DFT results

1. tetragonal Al<sub>2</sub>Co<sub>3</sub>Ti<sub>5</sub>(110) surface (space group P4/mmm), d<sub>slab</sub> = 4.0 Å: PBEsol+SOC near-Fermi-level density of states (DOS, window half-width ≈ 0.2 eV) 0.944 states/eV per atom, largest single-site spin moment (m<sub>max</sub>) 0.679 μ_B, maximum absolute m<sub>orb</sub> over all atomic sites 0.010 μ_B
2. HfSn4S2Se8 (space group P3m1), P substituting for S (site 2 of 2), 12.5% P: r²SCAN+D3(BJ) M<sub>tot</sub> per cell 1 μ_B, largest single-site spin moment (m<sub>max</sub>) 0.407 μ_B
3. hexagonal AuPSr(11-20) surface (space group P-6m2), d<sub>slab</sub> = 4.3 Å: r²SCAN+SOC (remark: doubtful: it includes the strain energy of another functional's geometry) surface energy per unit area 0.9 J m-2
4. tetragonal Cu<sub>4</sub>Si<sub>4</sub>YZr (space group P4/mmm), Fe substitutional on Cu (Fe<sub>Cu</sub>), doped with 25% iron: DFT-HSE06 near-Fermi-level density of states (DOS, window half-width ≈ 0.4 eV) 0.238 states/eV per atom, near-E<sub>F</sub> spin polarization -20.82 %, M<sub>tot</sub> per cell 2.332 μ_B, largest single-site spin moment (m<sub>max</sub>) 2.619 μ_B
5. monoclinic scandium sesquitelluride (space group C2/m), neutral native Sc interstitial (Sc<sub>i</sub>), tellurium-rich, 30 atoms/cell: DFT-HSE06 (remark: doubtful: it includes the strain energy of another functional's geometry) defect formation enthalpy ΔH<sub>f</sub> 2.7 eV
6. trigonal zinc indium selenide (space group P3m1), nanosheet, 2-layer stack: r²SCAN+rVV10 (remark: doubtful: the k-mesh, or the interpolation on it, may be too coarse) work function 6.8 eV
7. orthorhombic MoNbW<sub>3</sub> (space group Fmm2): DFT-r2SCAN atomic volume 16 Å^3/atom
8. orthorhombic Co<sub>3</sub>Ir<sub>3</sub>NbW (space group Amm2), Ru substitutional on Ir (Ru<sub>Ir</sub>) (site 1 of 2), 1 of 12 replaced: SOGGA near-Fermi-level density of states (DOS, window half-width ≈ 0.4 eV) 0.782 states/eV per atom, near-E<sub>F</sub> spin polarization -1.93 %, M<sub>tot</sub> per cell 2.13 μ_B, largest single-site spin moment (m<sub>max</sub>) 0.397 μ_B
9. monoclinic Al<sub>3</sub>C<sub>4</sub>GaLu<sub>4</sub> (space group Cm): DFT-HSE06 computed bandgap energy 0.0 eV
10. Rh8Al (space group I4/mmm), (110) surface, 5.7 Å film: DFT-PBEsol work function 5.0 eV
11. orthorhombic BBaF<sub>5</sub> (space group Pmn2<sub>1</sub>): PBEsol+D3 electron effective mass m* 0.57 m_0
12. CaV2Ga4 (space group I4/mmm), neutral V-on-Ca antisite, 28-atom cell, from the pure elements: DFT-PBEsol defect formation enthalpy ΔH<sub>f</sub> 1.3 eV
13. MgNb2Ir2 (space group P4/mbm), W substituting for Nb, 1 in 12: DFT-r2SCAN unit-cell edge length a 7.669 Å, lattice constant c 2.929 Å, ⟨d⟩ from the doped site to its 12 NNs 2.886 Å, ΔV/V (per-atom volumes) -0.426 %
14. Ge2S3Se (space group Cm), As substituting for Se, 1 in 6: DFT-r2SCAN M<sub>tot</sub> per cell 1 μ_B, largest single-site spin moment (m<sub>max</sub>) 0.450 μ_B
15. tetragonal AlGaSb<sub>2</sub> (space group P-4m2), Hg substitutional on Ga (Hg<sub>Ga</sub>) (site 1 of 2), 1 of 6 replaced: DFT-r2SCAN unit-cell edge length a 4.352 Å, lattice constant c 18.71 Å, ⟨d⟩ from the doped site to its 4 NNs 2.777 Å, ΔV/V (per-atom volumes) 1.272 %
16. trigonal BiCu<sub>2</sub>Sn(10-10) surface (space group P-3m1), d<sub>slab</sub> = 3.7 Å: DFT-r2SCAN work function 4.4 eV
17. tetragonal Mg<sub>4</sub>Pt<sub>2</sub>Y (space group P4<sub>2</sub>/mnm), neutral B at an interstitial site (B<sub>i</sub>), 28-site supercell, all Δμ = 0 relative to the elemental phases: r²SCAN+SOC (remark: doubtful: it includes the strain energy of another functional's geometry) defect formation enthalpy ΔH<sub>f</sub> 0.9 eV
18. tetragonal KSe<sub>4</sub>TaTl<sub>2</sub> (space group I-42m): DFT-PBEsol elastic stiffness coefficient c<sub>44</sub> 1.86 GPa
19. orthorhombic CdMg<sub>3</sub>SeTe<sub>3</sub> (space group Amm2): DFT-HSE06 ΔE<sub>f</sub> -1.0 eV per atom
20. tetragonal Ta<sub>4</sub>TiW<sub>5</sub>(110) surface (space group P4/mmm), d<sub>slab</sub> = 6.8 Å: r²SCAN+SOC (remark: doubtful: it includes the strain energy of another functional's geometry) surface energy per unit area 3.0 J m-2
21. monoclinic CuO<sub>8</sub>W<sub>2</sub>Y (space group P2/c), Pb substitutional on Cu (Pb<sub>Cu</sub>), 1 of 4 replaced: r²SCAN+rVV10 substitution energy 0.3 eV
22. hexagonal Ga<sub>3</sub>IrTa<sub>2</sub> (space group P6<sub>3</sub>/mmc), neutral Ir-site vacancy (V<sub>Ir</sub>), 36-site supercell, all Δμ = 0 relative to the elemental phases: DFT-HSE06 (remark: doubtful: it includes the strain energy of another functional's geometry) defect formation enthalpy ΔH<sub>f</sub> 2.0 eV
23. tetragonal CN<sub>3</sub>Nb<sub>2</sub>Ti<sub>2</sub> (space group P4/mmm), neutral antisite N on the C sublattice (N<sub>C</sub>), 32-site supercell, all Δμ = 0 relative to the elemental phases: PET-OMat-S (machine-learned potential) defect formation enthalpy ΔH<sub>f</sub> -1.2 eV
24. rhombohedral Hf<sub>3</sub>N<sub>8</sub>TaZr<sub>3</sub> (space group R-3m), neutral N-site vacancy (V<sub>N</sub>) (5-fold site), 30-site supercell, all Δμ = 0 relative to the elemental phases: vdW-DF-cx (remark: doubtful: it includes the strain energy of another functional's geometry) defect formation enthalpy ΔH<sub>f</sub> 3.9 eV